Calculated properties

According to transition-state theory on PBE0-D3(BJ) on r2SCAN+rVV10 geometries, one triplet O2 molecule in GeS₂ in the amorphous state (remark: not checked against measurements; a learned potential made the glass; the search can miss sites where the gas takes an electron or reacts; uncertain by an order of magnitude or more; a real film may be far more permeable; in some cells one of the path's saddles is unconfirmed, so the barrier may be too low, or the top is approximate, as no saddle converged) has a lg P at 25 °C (permeability P in mol/(m·s·Pa), dilute permeant, median over 5 cells) of -20.8, a lg P at 200 °C (permeability P in mol/(m·s·Pa), dilute permeant, median over 5 cells) of -18.6 and a lg P at 400 °C (permeability P in mol/(m·s·Pa), dilute permeant, median over 5 cells) of -17.4. According to transition-state theory on rev-vdW-DF2 on r2SCAN+rVV10 geometries, one CH4 molecule in amorphous TiSi2O6 (remark: not checked against measurements; a learned potential made the glass; uncertain by an order of magnitude or more; a real film may be far more permeable; in some cells a lower path may be missing) has a lg P at 25 °C (permeability P in mol/(m·s·Pa), dilute permeant, median over 5 cells) of -49.7, a lg P at 200 °C (permeability P in mol/(m·s·Pa), dilute permeant, median over 5 cells) of -37.0, a lg P at 400 °C (permeability P in mol/(m·s·Pa), dilute permeant, median over 5 cells) of -30.5 and a lg P at 900 °C (permeability P in mol/(m·s·Pa), dilute permeant, median over 5 cells) of -23.8. According to transition-state theory on r2SCAN+rVV10, one HF molecule in GeSe₂ in the amorphous state (in the limiting constriction of one cell, whose centre lies 2.07 Å from the nearest atom of the undistorted network, shortest contact 2.05 Å for H···Se) (remark: not checked against measurements; a learned potential made the glass; a lower path may be missing; uncertain by an order of magnitude or more; a real film may be far more permeable) has a decadic logarithm of the gas permeability coefficient in mol·m⁻¹·s⁻¹·Pa⁻¹ for that cell at infinite dilution and 200 °C of -16.5 and a decadic logarithm of the gas permeability coefficient in mol·m⁻¹·s⁻¹·Pa⁻¹ for that cell at infinite dilution and 400 °C of -15.9.